DFT results

orthorhombic zinc silicon nitride by PET-OMAD-S (machine-learned potential) → formation energy per atom -0.93 eV atom⁻¹
rhombohedral ZnAl (R$\bar{3}$m) by WC (remark: doubtful: it includes the strain energy of another functional's geometry) → formation energy per atom 0.02 eV atom⁻¹
beta-NaFeO2-type zinc germanium dinitride by optB88-vdW (remark: doubtful: it includes the strain energy of another functional's geometry) → formation energy per atom -0.33 eV atom⁻¹
spinel cadmium orthosilicate by SevenNet-l3i5 (machine-learned potential) → formation energy per atom -1.70 eV atom⁻¹
Zr4C3N (Pm-3m) by r²SCAN → formation energy per atom -1.33 eV atom⁻¹
rhombohedral InGaSSe (R3m) by LDA → formation energy per atom -0.57 eV atom⁻¹
rhombohedral Lu$_{4}$Al$_{3}$GaO$_{12}$ (R3) by MACE-MPA-0 (machine-learned potential) → formation energy per atom -3.24 eV atom⁻¹
zinc-blende GaSb (F-43m) by LDA → formation energy per atom -0.12 eV atom⁻¹ [lab value: formation enthalpy -41.8 kJ/mol (298 K)]